{"compound": "nitrogen substituting for oxygen together with added fluorine near the amorphous SiO₂/amorphous InGaZnO₄ interface", "system": "3.0 angstroms inside the InGaZnO₄ (amorphous) from interface 1", "method": "HSE06 hybrid DFT", "remark": "one site in one model; its depth differs with its charge", "net magnetic moment (spin only) in charge state +6 [Bohr magnetons]": 0.00}
{"compound": "Ti on Si's site with added H near the interface of HfO2/SiO2 on Si0.75Ge0.25(001) strained to Si", "system": "3.2 Å into the Si0.75Ge0.25 from interface 1, the upper (001) face of Si0.75Ge0.25 against SiO2", "method": "HSE06 hybrid DFT", "remark": "one site in one model; the passivant doesn't stay bonded at the defect", "net magnetic moment (spin only) in charge state +1 [Bohr magnetons]": 0.00}
{"compound": "near-interfacial V_O defect containing 2 added H atoms, a-Hf₀.₅Zr₀.₅O₂ on a-SiO₂", "system": "1.2 angstroms inside the Hf₀.₅Zr₀.₅O₂ (amorphous) from interface 1", "method": "HSE06 hybrid DFT", "remark": "one site in one model; the passivant doesn't stay bonded at the defect; its depth differs with its charge", "net magnetic moment (spin only) in charge state +3 [Bohr magnetons]": 1, "Hirshfeld spin on the main spin-bearing atom, Hf, q = +3 [Bohr magnetons]": 0.26}
{"compound": "N_O near the SiO₂/Al₀.₂₅Ga₀.₇₅N polar-face interfaces", "system": "1.2 Å deep in a-SiO₂ on N-face Al₀.₂₅Ga₀.₇₅N (0001̄), interface 2, 2 Si neighbours", "method": "HSE06 hybrid DFT", "remark": "one site in one model", "net magnetic moment (spin only) in charge state -1 [Bohr magnetons]": 0.00, "shortest bond length of the N atom, to Si, charge state -1 [Å]": 1.718, "IAO charge of the N atom, charge state -1 [e]": -1.13}